We ran DFT-r2SCAN on Y$_{2}$In$_{5}$Ge in Pmmm and found that its CIELAB lightness is 87, its a* is -1, its CIELAB b* is 0.00 and its chroma (C*$_{ab}$) is 1.
We ran DFT-r2SCAN on Fe$_{14}$ZnAl in P4/mmm and found that its plasma frequency is 5.16 eV, its square root of the mean-square Fermi velocity is 4.50 ×10⁵ m/s, its ρ$_{0λ}$ product is 10.7 ×10⁻¹⁶ Ω m², its lowest Drude plasma frequency is 5.07 eV, its largest principal value of ω$_{p}$ is 5.33 eV and its resistivity–mean free path product along the best axis is 10.6 ×10⁻¹⁶ Ω m².
When CsNp2S5 in Immm is calculated with DFT-HSE06, the calculated band-gap energy is 0.26 eV.
When K$_{3}$LiZn$_{2}$H$_{8}$ in P$\bar{3}$m1 is calculated with DFT-r2SCAN, the m$_{e}$* (∥ ab) is 0.64 m₀ and the electron effective mass along the c axis is 0.48 m₀.
We ran DFT-r2SCAN on CaAg$_{3}$Zn in I4mm and found that its average volume per atom is 20.8 A^3/atom.
We ran DFT-r2SCAN on Li2LaPuO2Se2 in P4mm and found that its average volume per atom is 18.5 A^3/atom.
When Sc$_{2}$ZrIr$_{9}$ in P4/mmm is calculated with DFT-r2SCAN, the N_3d(E$_{F}$) of Sc in states/(eV·Sc atom) is 0.62, the N_4d(E$_{F}$) of Zr in states/(eV·Zr atom) is 0.60 and the N_5d(E$_{F}$) of Ir in states/(eV·Ir atom) is 0.93.
When C$_{13}$H$_{16}$O$_{2}$ in P$\bar{1}$ is calculated with r2SCAN+rVV10, the formation energy from the elements is -0.12 eV per atom.
We ran r2SCAN+rVV10 on Cs2Y2Te3Se in P3m1 and found that its mean Bader basin volume V$_{Bader}$ of Cs is 39.0 Å³, its mean Bader basin volume V$_{Bader}$ of Y is 16.4 Å³, its mean Bader basin volume V$_{Bader}$ of Te is 48.0 Å³ and its mean Bader basin volume V$_{Bader}$ of Se is 40.6 Å³.
When Au3In2Ga in C2/c is calculated with DFT-r2SCAN, the spectral width of the indefinite-permittivity range is 0.00 eV and the average interband contribution to Im(ε) in the 800–2500 nm range is 55.
We ran DFT-HSE06 on KCmTe4 in P4/nbm and found that its calculated band-gap energy is 0.80 eV.
We ran DFT-r2SCAN on BaIrIn3 in I4mm and found that its density of electronic states at ε$_{F}$ is 0.63 per eV per atom.